Simulation summary

Q: What does r2SCAN+rVV10 give for the band of the umbrella of CH3 bonded to Si (3 modes per cell) at the reacting site before the step O-SiMe3* + InMe3 → O-InMe2* + SiMe4 (earlier: SiMe3(NMe2) binds at O-H and loses NMe2 as HNMe2) on α-cristobalite SiO2(101) with 4.9 single silanols per nm² (1.6 nm² cell) (remark: such values missed their lab check in r2SCAN+rVV10)?
A: The harmonic wavenumber of the band's lowest mode is 1268 cm-1 and the harmonic wavenumber of the band's highest mode is 1279 cm-1.

Task: estimate the r2SCAN+rVV10 result for the band of the O-H stretch of hydrogen-bonded OH bonded to Si (2 modes per cell) at the reacting site after the step O-H* + MoO2Cl2 → O-MoO2Cl* + HCl on Si(111) with a full monolayer of OH groups in on-top sites (1.2 nm² cell) (remark: an idealized termination; the product may have lower forms).
Answer: harmonic wavenumber of the band's lowest mode 3582 cm-1, harmonic wavenumber of the band's highest mode 3598 cm-1, harmonic wavenumber (as seen by a field normal to the surface) 3595 cm-1 and harmonic wavenumber (as seen by a field parallel to the surface) 3587 cm-1

Task: estimate the r2SCAN+rVV10 result for the band of the rock of CH3 bonded to N (mixed with the antisymmetric N-C stretch of CH3 bonded to N; the 3rd highest in wavenumber of 3 such; 5 modes per cell) at the reacting site after the step SiMe2(NMe2)2 → SiMe2(NMe2)* + NMe2* on clean monoclinic HfO$_2$(-111) surface (1.3 nm² cell) (remark: such values missed their lab check in r2SCAN+rVV10; the product may have lower forms).
Answer: harmonic wavenumber of the band's lowest mode 1065 cm-1 and harmonic wavenumber of the band's highest mode 1140 cm-1

Task: estimate the r2SCAN+rVV10 result for the band of the umbrella of CH3 bonded to Si (2 modes per cell) at the reacting site after the step SiMe3* → SiMe2* + Me* (earlier: SiMe3(NMe2) dissociates at its bond to NMe2) on pristine Ru(0001) (1.0 nm² cell) (remark: such values missed their lab check in r2SCAN+rVV10; the product may have lower forms).
Answer: harmonic wavenumber of the band's lowest mode 1232 cm-1 and harmonic wavenumber of the band's highest mode 1262 cm-1